Calculations on a (110)-oriented film of MnNi2Al3 (around 8 angstroms thick, outermost aluminum swapped out for indium) with HSE06 yield a theoretical band gap of 0.0 eV.
Calculations on Pd2PtNiS8 [C2/m, No. 12] with LDA (remark: doubtful: the gap is so narrow that the bands may be crossed or inverted) yield a theoretical band gap of 0.1 eV.